r²SCAN gives the Ba-Ni-Pd-In compound Ba2NiPdIn4 (Amm2, no. 38) an elastic constant (C11) of 85.4 GPa, an elastic constant (C12) of 44.5 GPa, an elastic constant (C13) of 28.2 GPa, an elastic constant (C22) of 89.5 GPa, an elastic constant (C23) of 35.2 GPa and an elastic constant (C33) of 48.9 GPa.
r²SCAN predicts that the barium strontium nickel arsenide BaSrNi2As4 (Amm2, no. 38) has an elastic constant (C44) of 50.5 GPa, an elastic constant (C55) of 8.1 GPa and an elastic constant (C66) of 32.3 GPa.
r²SCAN gives the titanium indium nitride Ti3InN (Pm-3m, no. 221) an elastic constant (C11) of 251 GPa, an elastic constant (C12) of 106 GPa and an elastic constant (C44) of 66.0 GPa.
r²SCAN gives Sc5Co (C2/m) an elastic constant (C11) of 123 GPa, an elastic constant (C12) of 32.4 GPa, an elastic constant (C13) of 27.7 GPa, an elastic constant (C22) of 128 GPa, an elastic constant (C23) of 39.2 GPa and an elastic constant (C33) of 99.6 GPa.
r²SCAN gives Ca2Zn4AlSi3 (P-4m2) an elastic constant (C11) of 126 GPa, an elastic constant (C12) of 53.5 GPa, an elastic constant (C13) of 36.2 GPa, an elastic constant (C33) of 171 GPa, an elastic constant (C44) of 43.5 GPa and an elastic constant (C66) of 41.9 GPa.
r²SCAN predicts that Y6SiSe2S3 (C2/m) has an elastic constant (C46) of 23.4 GPa.
r²SCAN predicts that the Y-Co-Sn compound YCoSn2 (Cmcm, no. 63) has an elastic constant (C11) of 159 GPa, an elastic constant (C12) of 43.9 GPa, an elastic constant (C13) of 93.4 GPa, an elastic constant (C22) of 134 GPa, an elastic constant (C23) of 45.7 GPa and an elastic constant (C33) of 133 GPa.
r²SCAN gives the indium aluminum oxide In2Al4O9 (P-3c1, no. 165) an elastic constant (C11) of 408 GPa, an elastic constant (C12) of 171 GPa, an elastic constant (C13) of 119 GPa, an elastic constant (C33) of 384 GPa, an elastic constant (C44) of 92.2 GPa and an elastic constant (C14) of 22.2 GPa.
r²SCAN predicts that the strontium chromium nitride Sr2CrN3 (P-1, no. 2) has an elastic constant (C44) of 63.9 GPa, an elastic constant (C55) of 45.9 GPa, an elastic constant (C66) of 36.4 GPa, an elastic constant (C14) of 0.8 GPa, an elastic constant (C15) of -5.0 GPa and an elastic constant (C16) of -8.6 GPa.
r²SCAN predicts that the Ta-Nb-Mo compound Ta4Nb4Mo3 (C2/m, no. 12) has an elastic constant (C11) of 280 GPa, an elastic constant (C12) of 173 GPa, an elastic constant (C13) of 182 GPa, an elastic constant (C22) of 269 GPa, an elastic constant (C23) of 181 GPa and an elastic constant (C33) of 244 GPa.
r²SCAN predicts that the Sc-Ru-In compound Sc2Ru3In (Cmmm, no. 65) has an elastic constant (C44) of 74.9 GPa, an elastic constant (C55) of 75.9 GPa and an elastic constant (C66) of 67.9 GPa.
r²SCAN gives WMoCr2 (P4/mmm) an elastic constant (C11) of 429 GPa, an elastic constant (C12) of 211 GPa, an elastic constant (C13) of 145 GPa, an elastic constant (C33) of 499 GPa, an elastic constant (C44) of 109 GPa and an elastic constant (C66) of 176 GPa.